PBE+D3(BJ) run on monoclinic Al2SbBr (No. 8) finished: mean electron effective mass = 0.49 m_e
r²SCAN run on AlSb (F-43m), +1% biaxial strain in the (001) plane (remark: doubtful: the result may have an error that comes from the set-up or the analysis) finished: mean electron effective mass = 0.32 m_e; vs observed: unstrained AlSb (F-43m): electron mass = 0.3 m_e (mean value)
GGA-PBEsol run on Cu2S (Pn-3m) finished: mean electron effective mass = 0.20 m_e
GGA-PBEsol run on K2TaVO6 (Fm-3m) (remark: doubtful) finished: mean electron effective mass = 0.40 m_e
PBE+D3(BJ) run on monoclinic zirconium tetrachloride (No. 13) (remark: doubtful) finished: mean electron effective mass = 3.16 m_e
GLLB-SC run on ordered MoSe0.5S1.5, nanosheet finished: mean electron effective mass = 0.46 m_e
GGA-PBEsol run on monoclinic CuScW2O8 (No. 3) (remark: doubtful) finished: mean electron effective mass = 2.36 m_e
r²SCAN run on rhombohedral Y2InAl2N5 (No. 160) finished: mean electron effective mass = 0.42 m_e
GGA-PBEsol run on monoclinic Sn3GeSi2N8 (No. 6), -3.6% (001) biaxial strain finished: mean electron effective mass = 0.24 m_e
SCAN run on tetragonal ordered Sc0.5In0.5N (No. 123) finished: mean electron effective mass = 0.11 m_e
GGA-PBE run on molybdenum diselenide, nanosheet, +1.2% in-plane uniaxial strain perpendicular to the shortest lattice vector finished: mean electron effective mass = 0.52 m_e
DFT-LDA run on rhombohedral Cs2CdSe2O6 (No. 166), +1.5% equibiaxial strain in (10-10), other strain components zero finished: mean electron effective mass = 0.60 m_e
DFT-LDA run on hexagonal K3Cl2I (No. 187), P = 6 GPa finished: mean electron effective mass = 0.42 m_e
r²SCAN run on Al2BN3 (P3m1) finished: mean electron effective mass = 0.65 m_e
r²SCAN run on triclinic MgCdZn2O4 (No. 1) finished: mean electron effective mass = 0.24 m_e
PW91 run on tetragonal Ba2HfPbO6 (No. 123) finished: mean electron effective mass = 0.17 m_e
DFT-LDA run on rhombohedral In3Ga3WO12 (No. 146) finished: mean electron effective mass = 0.25 m_e
GGA-PBEsol run on monoclinic Cu2InAlO4 (No. 10) finished: mean electron effective mass = 0.56 m_e
MS2 run on CsBr (Pm-3m), on the lattice of CsI finished: mean electron effective mass = 0.38 m_e
GLLB-SC run on trigonal Zn3S2Se (No. 156) finished: mean electron effective mass = 0.17 m_e
GGA-PBEsol run on rhombohedral CdBe4S3Se2 (No. 160) finished: mean electron effective mass = 0.42 m_e
PBEsol+D3 run on monoclinic ordered Ge0.4Si0.6O2 (No. 5) finished: mean electron effective mass = 0.92 m_e
GGA-PBE run on B2S2Te (I41md), at 4.5 GPa (remark: doubtful) finished: mean electron effective mass = 1.09 m_e
rVV10 run on orthorhombic BaSnO2 (No. 36) finished: mean electron effective mass = 0.51 m_e